With r²SCAN+rVV10, we obtain for La4S2Br3 (space group P-3m1) a hyperbolic spectral bandwidth Δ(ħω) of 0.64 eV and an average interband ε₂ between 800 and 2500 nm of 16.
Calculations on Ca<sub>2</sub>Ni<sub>3</sub>PtSn<sub>4</sub> (space group No. 115) with DFT (r2SCAN) yield a hyperbolic spectral bandwidth Δ(ħω) of 0.00 eV and an average interband ε₂ between 800 and 2500 nm of 38.
Calculations on LaCu<sub>3</sub>Si (space group No. 107) with DFT (r2SCAN) yield a hyperbolic spectral bandwidth Δ(ħω) of 0.00 eV and an average interband ε₂ between 800 and 2500 nm of 31.
With DFT (r2SCAN), we obtain for SrIrPdAl2 (space group P4/nmm) a hyperbolic spectral bandwidth Δ(ħω) of 0.00 eV and an average interband ε₂ between 800 and 2500 nm of 37.
With DFT (r2SCAN), we obtain for LaAg<sub>4</sub>In<sub>2</sub> (space group No. 139) a hyperbolic spectral bandwidth Δ(ħω) of 0.00 eV and an average interband ε₂ between 800 and 2500 nm of 38.
Calculations on CaAg2Ge2 (space group P4/nmm) with DFT (r2SCAN) yield a hyperbolic spectral bandwidth Δ(ħω) of 0.00 eV and an average interband ε₂ between 800 and 2500 nm of 37.
With DFT (r2SCAN), we obtain for Mg<sub>2</sub>Au<sub>3</sub>Zn<sub>4</sub> (space group No. 12) a hyperbolic spectral bandwidth Δ(ħω) of 0.00 eV and an average interband ε₂ between 800 and 2500 nm of 47.
Calculations on TiTa<sub>4</sub>W<sub>3</sub> (space group No. 47) with DFT (r2SCAN) yield a hyperbolic spectral bandwidth Δ(ħω) of 0.00 eV and an average interband ε₂ between 800 and 2500 nm of 49.
With DFT (r2SCAN), we obtain for Sc<sub>4</sub>RuRh (space group No. 123) a hyperbolic spectral bandwidth Δ(ħω) of 0.00 eV and an average interband ε₂ between 800 and 2500 nm of 35.
Calculations on Hf2Cu7 (space group C2/m) with DFT (r2SCAN) yield a hyperbolic spectral bandwidth Δ(ħω) of 0.00 eV and an average interband ε₂ between 800 and 2500 nm of 46.
With DFT (r2SCAN), we obtain for Y<sub>2</sub>ZnGa (space group No. 123) a hyperbolic spectral bandwidth Δ(ħω) of 0.00 eV and an average interband ε₂ between 800 and 2500 nm of 20.
With DFT (r2SCAN), we obtain for Au<sub>4</sub>GaSn (space group No. 36) a hyperbolic spectral bandwidth Δ(ħω) of 0.00 eV and an average interband ε₂ between 800 and 2500 nm of 73.
Calculations on BaAu2GaAl (space group P4/nmm) with DFT (r2SCAN) yield a hyperbolic spectral bandwidth Δ(ħω) of 0.00 eV and an average interband ε₂ between 800 and 2500 nm of 44.
Calculations on Cs3Ag2ZnF9 (space group P4/mmm) with DFT (r2SCAN) yield a hyperbolic spectral bandwidth Δ(ħω) of 0.08 eV and an average interband ε₂ between 800 and 2500 nm of 5.1.
With DFT (r2SCAN), we obtain for V<sub>2</sub>Ni<sub>9</sub>Cu (space group No. 123) a hyperbolic spectral bandwidth Δ(ħω) of 0.00 eV and an average interband ε₂ between 800 and 2500 nm of 70.
With DFT (r2SCAN), we obtain for Y<sub>5</sub>MgAg<sub>6</sub> (space group No. 71) a hyperbolic spectral bandwidth Δ(ħω) of 0.00 eV and an average interband ε₂ between 800 and 2500 nm of 30.